First-principles data

AcGaF6 (space group R-3m, #166) (at 16 GPa) was studied in HSE, where its change in volume equals -10.83 %.
MgZnO2 (space group R3m) (at 6 GPa) was studied in r²SCAN, where its change in volume equals -3.895 %.
Within r²SCAN, YAu2Ge2 (space group I4/mmm, #139) (at 9 GPa) is found to have a change in volume of -6.960 %.
Pb2SnSTe2 (space group P3m1, #156) (at 3 GPa) was studied in r²SCAN, where its change in volume equals -6.322 %.
ordered In0.5Ga0.5N (space group P3m1, #156) (at 6 GPa) was studied in r²SCAN, where its change in volume equals -3.444 %.
Within GGA-PBEsol, rutile stannic oxide (at 5 GPa) is found to have a change in volume of -2.474 %.
PtNi2Si4 (space group R-3m, #166) (at 9 GPa) was studied in r²SCAN, where its change in volume equals -4.371 %.
Within r2SCAN+rVV10, ZrWS2Te2 (space group P3m1, #156) (at 4 GPa) is found to have a change in volume of -7.785 %.
Within r²SCAN, Bi2VSbO8 (space group I-4, #82) (at 10 GPa) is found to have a change in volume of -6.314 %.
Within HSE06+D3, boron bromide (BBr3) (space group P63/m, #176) (at 1 GPa) is found to have a change in volume of -15.03 %.
chalcopyrite silver aluminum diselenide (at 0.5 GPa) was studied in r²SCAN, where its change in volume equals -0.825 %.
V3Mo2 (space group R-3m, #166) (at 12 GPa) was studied in r²SCAN, where its change in volume equals -4.742 %.